C13H16N2O2 in Cc was studied in r2SCAN+rVV10 shifted to the HSE06 gap, where its refractive index in the long-wavelength limit equals 1.75, its clamped-ion dielectric permittivity ε(∞) equals 3.07, its refractive index n (λ = 589 nm) equals 1.81, its Δn (long-wavelength limit) equals 0.077, its birefringence at 589 nm equals 0.078 and its Abbe coefficient equals 19.
Within HSE, monoclinic SrFeSbO5 in No. 15 is found to have a computed E_g^dir of 3.98 eV and a computed band gap with SOC of 3.98 eV.
Within r2SCAN+rVV10, Y2SnAs in Cmcm is found to have an average interband ε₂ between 800 and 2500 nm of 13.
monoclinic Cs3YU2Se6 in No. 12 was studied in r2SCAN+rVV10, where its computed band gap equals 0.25 eV.
tetragonal Rh2NbIn in No. 139 was studied in r²SCAN, where its electronic density of states at the Fermi level N(E_F) equals 0.50 per eV per atom.
hexagonal Ni3Ga in No. 194 was studied in r²SCAN, where its total magnetic moment per atom equals 0.00 Bohr magnetons per atom. Measurements on Ni3Ga (Pm-3m) find a saturation moment per atom of 0.122 μB (doped with 1 at.% Fe; printed per Fe atom, magnetization).
Na4ZrMo4O16 in I41/a was studied in r²SCAN, where its EFG tensor eigenvalue V_zz for Na equals 1.25 ×10²¹ V/m², its sodium electric field gradient (EFG) asymmetry parameter equals 0.48, its Na quadrupolar coupling magnitude equals 3.13 MHz, its highest zero-field quadrupole resonance frequency of the Na nuclei equals 1.63 MHz, its EFG tensor eigenvalue V_zz for Zr equals -4.08 ×10²¹ V/m² and its zirconium electric field gradient (EFG) asymmetry parameter equals 0.00.
orthorhombic Y4Pt3Si in No. 25 was studied in r²SCAN, where its real part of the relative permittivity at 633 nm equals 0.26 and its absorptive part ε_2 of the complex permittivity for 633 nm light equals 17.
rhombohedral thallous oxide in No. 166 was studied in r2SCAN+rVV10, where its bulk-to-shear modulus ratio equals 2.11, its longitudinal speed of sound equals 2.14 km/s, its shear sound velocity equals 1.15 km/s, its mean sound velocity v_m equals 1.28 km/s, its Debye temperature (Θ_D) equals 135 K and its glass limit of κ_lat equals 0.31 W m⁻¹ K⁻¹.
triclinic C24H22ClNO3 in No. 1 was studied in r2SCAN+rVV10, where its energy offset between the first and second valence bands equals 0.22 eV.
orthorhombic BaPt2Ga5 in No. 71 was studied in r²SCAN, where its imaginary part of the interband dielectric function at 0.5 eV equals 29, its imaginary part of the interband dielectric function at 0.75 eV equals 32, its imaginary part of the interband dielectric function at 1 eV equals 38, its imaginary part of the interband dielectric function at 1.25 eV equals 37, its imaginary part of the interband dielectric function at 1.5 eV equals 34 and its imaginary part of the interband dielectric function at 2 eV equals 22.
orthorhombic W3Al in No. 63 was studied in r²SCAN, where its computed band gap with SOC equals 0.00 eV.
Mn6O7F5 in C2 was studied in r2SCAN+U shifted to the HSE06 gap, where its refractive index in the long-wavelength limit equals 2.19, its clamped-ion dielectric permittivity ε(∞) equals 4.80, its refractive index n (λ = 589 nm) equals 2.36, its Δn (long-wavelength limit) equals 0.321, its birefringence at 589 nm equals 0.359 and its direct-transition absorption onset at α = 1 × 10⁴ cm⁻¹ equals 2.62 eV.
Within r²SCAN, CrTi5N6 in C2/m is found to have a shear modulus G of 198 GPa, a Young's modulus of 484 GPa, a negative ratio of transverse to axial strain of 0.22, a mass per unit volume of 5.53 g/cm3, a bulk modulus of elasticity of 290 GPa and a universal elastic anisotropy (A_U) of 0.15.
NiCu2Zn6 in P-3m1 was studied in r²SCAN, where its plasma frequency equals 7.46 eV, its root-mean-square Fermi velocity equals 10.9 ×10⁵ m/s, its resistivity–mean free path product (ρλ) equals 9.79 ×10⁻¹⁶ Ω m², its min. plasma freq. equals 6.76 eV, its maximum plasma frequency equals 7.78 eV and its ρ_0λ along the best axis equals 9.07 ×10⁻¹⁶ Ω m².
Sc3Pd4Al4 in Immm was studied in r²SCAN, where its mean net atomic charge of Sc from Bader analysis equals 1.60 e, its mean net atomic charge of Pd from Bader analysis equals -2.67 e and its mean net atomic charge of Al from Bader analysis equals 1.47 e.
Within r²SCAN, RbCu4S3 in P4/mmm is found to have a Cu–S nearest-neighbor distance of 2.30 Å and a Rb–S nearest-neighbor distance of 3.44 Å.
Within r²SCAN, NbRhP in P-62m is found to have a Nb 4d PDOS at E_F (states/eV/Nb atom) of 0.91, a Rh 4d PDOS at E_F (states/eV/Rh atom) of 0.30 and a P 3p PDOS at E_F (states/eV/P atom) of 0.062.
trigonal AgVTeO6 in No. 163 was studied in r²SCAN, where its mean net atomic charge of Ag from Bader analysis equals 0.88 e, its mean net atomic charge of V from Bader analysis equals 2.34 e, its mean net atomic charge of Te from Bader analysis equals 3.40 e and its mean net atomic charge of O from Bader analysis equals -1.10 e.
Within r2SCAN+rVV10, monoclinic C10H10AuClN2S2 in No. 15 is found to have a per-atom electron population of the occupied C(2p) states of 2.6, a normalized first moment of the occupied C 2p projected density of states about the VBM of -5.56 eV, a per-atom electron population of the occupied S(3p) states of 4.3, a normalized first moment of the occupied S 3p projected density of states about the VBM of -2.55 eV, a per-atom electron population of the occupied Cl(3p) states of 5.7 and a normalized first moment of the occupied Cl 3p projected density of states about the VBM of -1.53 eV.
Within r2SCAN+rVV10, tetragonal PrAgSb2 in No. 129 is found to have an imaginary part of the interband dielectric function at 0.5 eV of 21, an imaginary part of the interband dielectric function at 0.75 eV of 17, an imaginary part of the interband dielectric function at 1 eV of 14, an imaginary part of the interband dielectric function at 1.25 eV of 14, an imaginary part of the interband dielectric function at 1.5 eV of 17 and an imaginary part of the interband dielectric function at 2 eV of 15.
Within r²SCAN, monoclinic Mg4MnS5 in No. 12 is found to have an EFG tensor eigenvalue V_zz for Mn of 0.033 ×10²¹ V/m², a manganese electric field gradient (EFG) asymmetry parameter of 0.58, a Mn quadrupolar coupling magnitude of 0.262 MHz and a highest zero-field quadrupole resonance frequency of the Mn nuclei of 0.074 MHz.
LiSn2SbTe4 in P2/m was studied in HSE, where its computed band gap with SOC equals 0.00 eV.
monoclinic Sn2GeF8 in No. 12 was studied in r2SCAN+rVV10 shifted to the HSE06 gap, where its refractive index in the long-wavelength limit equals 1.67, its clamped-ion dielectric permittivity ε(∞) equals 2.79, its refractive index n (λ = 589 nm) equals 1.70, its Δn (long-wavelength limit) equals 0.058, its birefringence at 589 nm equals 0.072 and its Abbe coefficient equals 27.
tetragonal SrAg2Si2 in No. 129 was studied in r²SCAN, where its per-atom electron population of the occupied Ag(4d) states equals 9.7, its E_F-referenced center of mass of the occupied Ag 4d partial DOS equals -5.46 eV, its per-atom electron population of the occupied Si(3p) states equals 3.3 and its E_F-referenced center of mass of the occupied Si 3p partial DOS equals -2.69 eV.
Within r²SCAN, monoclinic LaYIr in No. 12 is found to have a plasma frequency of 3.80 eV, a root-mean-square Fermi velocity of 3.72 ×10⁵ m/s, a resistivity–mean free path product (ρλ) of 14.0 ×10⁻¹⁶ Ω m², a min. plasma freq. of 3.10 eV, a maximum plasma frequency of 4.71 eV and a ρ_0λ along the best axis of 10.5 ×10⁻¹⁶ Ω m².
Within r²SCAN, orthorhombic Cs2PbO3 in No. 63 is found to have an atomic volume of 22.6 Å3/atom.
Rb2Mg5Pb3 in I4/mmm was studied in r²SCAN, where its real part of the relative permittivity at 633 nm equals 12 and its absorptive part ε_2 of the complex permittivity for 633 nm light equals 24.
rhombohedral CoNi2Pd in No. 160 was studied in r²SCAN, where its average interband ε₂ between 800 and 2500 nm equals 51.
Within r2SCAN+rVV10 shifted to the HSE06 gap, Sr(SH)2 in P-3m1 is found to have a direct-transition absorption onset at α = 1 × 10⁴ cm⁻¹ of 4.84 eV, a computed absorption onset energy minus bandgap of 0.28 eV, a direct-transition absorption onset at α = 10 × 10⁴ cm⁻¹ of 5.06 eV, a direct optical absorption coefficient α at λ = 589 nm of 0.00 per μm and a η_max of an ideal 0.5 μm thick solar cell (direct transitions only) of 0.0 %.
Within r²SCAN, monoclinic Li3CeSc2Se6 in No. 12 is found to have a computed band gap of 0.45 eV.
Within r²SCAN, orthorhombic LaAu3Al2 in No. 63 is found to have an absorption cross section per unit volume of a small sphere in water from 400 to 700 nm of 15 μm²/μm³ and an absorption cross section per unit volume of a small sphere in water from 700 to 1350 nm of 5.5 μm²/μm³.